compound & space group & system & theory & remark & result \\
\hline
transition state of the gas-phase protolysis Hf(N(CH3)2)4 + CH3OH → Hf(N(CH3)2)3(CH3O) + HN(CH3)2 & - & via the spin-singlet route & ωB97X-D3(BJ) & - & absolute value of the imaginary frequency 255 1/cm; Hirshfeld fragment charge (first reactant) -0.04 e \\
transition state 2 in the aqueous-phase scission of the Si-Si bond of SiF$_{3}$-Si(OH)$_{3}$, a cluster model of Si, by the HF$_{2}$⁻ anion & - & 3 further explicit waters, etchant at 1 mol/L, associative path; at this point: Si-F forms and H transfer & B3LYP-D4/C-PCM & - & d(Si–Si) for the bond to the leaving group 2.345 Å; absolute value of the imaginary frequency 133 1/cm; silicon–fluorine separation along the forming bond 2.391 Å; bond angle between the attacking and departing groups 79 degrees \\
near-interface O vacancy in interface model 3 of SiO$_{2}$ on Si(001) & - & 0.9 Å into the Si from interface 1, total charge 0, reaction: Si-Si + H2 → Si-H + H-Si & DFT-r2SCAN & one path at one site in one model; only H's modes are counted; not checked against measurements & zero-point energy correction to the forward activation energy, with hydrogen -0.015 eV; zero-point energy correction to the forward activation energy, with deuterium -0.011 eV; zero-point vibrational energy correction to the reverse activation barrier, ordinary hydrogen (¹H) -0.081 eV; zero-point correction to the reverse barrier with deuterium -0.058 eV; ZPE(final state) − ZPE(initial state), H isotope 0.066 eV; ΔE$_{ZPE}$ (reaction, D) 0.047 eV \\
4H-silicon carbide & P6$_{3}$mc & Ru$_{\mathrm{Si}}$, Si(h) site, total magnetization 1 μ_B (q = +1) and 0 μ_B (q = 0) & HISS & such barriers missed their lab check, and real ones can be far lower & height of the crossing point above the initial-state minimum in the configuration coordinate diagram, hole capture at q = 0 0.41 eV; Marcus activation energy for hole capture by the defect in charge state 0 0.38 eV \\